Simulation summary

Compound	System	Method	Remark	Result
substitutional N at the O site in a-InGaZnO with In:Ga:Zn = 5:1:6	EF at the CBM, chemical potentials referenced to ½N2 and ½O2	DD-PBE0	a learned potential made the glass; not checked against measurements, and a related check on crystals missed	site-to-site variation (standard deviation) of ΔHf for the defect with charge +1 0.50 eV; site-to-site variation (standard deviation) of ΔHf for the defect with charge -1 0.30 eV
substitutional N at the O site in a-InGaZnO with In:Ga:Zn = 4:1:1	EF at the CBM, chemical potentials referenced to ½N2 and ½O2	HISS	a learned potential made the glass; not checked against measurements, and a related check on crystals missed	site-to-site variation (standard deviation) of ΔHf for the defect with charge +1 0.41 eV; site-to-site variation (standard deviation) of ΔHf for the defect with charge -1 0.29 eV
interstitial H in a-InGaZnO4 at a reduced density of 5.24 g/cm³	EF at the CBM, referenced to ½H2	HSE06 (relaxed in HSE06)	a learned potential made the glass; not checked against measurements	site-to-site variation (standard deviation) of ΔHf for the defect with charge +1 0.24 eV; formation energy standard deviation across sites (charge -1, -1 state restricted to the hydride) 0.29 eV
amorphous indium zinc oxide (In:Zn = 1:5 in atomic ratio) with interstitial hydrogen	EF at the CBM, referenced to ½H2	DD-PBE0	a learned potential made the glass; not checked against measurements; some of its traps are shallow in r2SCAN, and may ionise in a larger cell	site-to-site variation (standard deviation) of ΔHf for the defect with charge -1 0.40 eV
F_O defect in a-In-Zn-O (In/Zn = 1/3)	EF at the CBM, chemical potentials referenced to ½F2 and ½O2	HSE06 (relaxed in HSE06)	a learned potential made the glass; not checked against measurements; some sites trap no further electrons	site-to-site variation (standard deviation) of ΔHf for the defect with charge +1 0.36 eV
interstitial Cl in amorphous In-Ga-Zn oxide (In:Ga:Zn = 4:2:3)	Fermi level at the conduction band minimum, against ½Cl2	HISS	a learned potential made the glass; not checked against measurements	site-to-site variation (standard deviation) of ΔHf for the defect with charge -1 0.46 eV
V_O in a-In-Ga-O (In:Ga = 1:1)	EF at the CBM, referenced to ½O2	HSE06 hybrid DFT	a learned potential made the glass; not checked against measurements; some of its traps are shallow in r2SCAN, and may ionise in a larger cell	site-to-site variation (standard deviation) of ΔHf for the defect with charge 0 0.47 eV
O_i defect in amorphous In-Ga-Zn oxide, cation ratio In:Ga:Zn = 1:3:6	EF at the CBM, referenced to ½O2	r2SCAN meta-GGA	a learned potential made the glass; not checked against measurements, and a related check on crystals missed	site-to-site variation (standard deviation) of ΔHf for the defect with charge 0 0.22 eV; site-to-site variation (standard deviation) of ΔHf for the defect with charge -2 0.31 eV
substitutional Cl at the O site in a-InGaZnO with In:Ga:Zn = 1:1:4	EF at the CBM, chemical potentials referenced to ½Cl2 and ½O2	r2SCAN meta-GGA	a learned potential made the glass; not checked against measurements	site-to-site variation (standard deviation) of ΔHf for the defect with charge +1 0.65 eV
F on O's site in amorphous In-Ga-Zn oxide (In:Ga:Zn = 2:1:1)	Fermi level at the conduction band minimum, against ½F2 and ½O2	HSE06 hybrid DFT	a learned potential made the glass; not checked against measurements; the sites that gave a value needn't be typical; some sites trap no further electrons; some of its traps are shallow in r2SCAN, and may ionise in a larger cell	site-to-site variation (standard deviation) of ΔHf for the defect with charge -1 0.94 eV
V_O in a-In-Ga-Zn-O (In:Ga:Zn = 3:1:1)	EF at the CBM, referenced to ½O2	r2SCAN meta-GGA	a learned potential made the glass; not checked against measurements; some of its traps are shallow in r2SCAN, and may ionise in a larger cell	site-to-site variation (standard deviation) of ΔHf for the defect with charge 0 0.42 eV